Calculated properties

TASK predicts that Al on In's site near the interface of amorphous Al2O3 on amorphous In3GaZn2O8 (0.1 Å into the amorphous Al2O3 from interface 1) (remark: one site in one model; shallow levels aren't counted) has a charge state stable throughout the band gap of amorphous In3GaZn2O8 of 0.00 e.

r²SCAN predicts that oxygen-vacancy–fluorine complex near the interface of an amorphous HfO2 film on amorphous In3GaZn2O8 (0.5 Å into the amorphous In3GaZn2O8 from interface 1) (remark: one site in one model; shallow levels aren't counted) has a charge state stable throughout the band gap of amorphous In3GaZn2O8 of 1 e.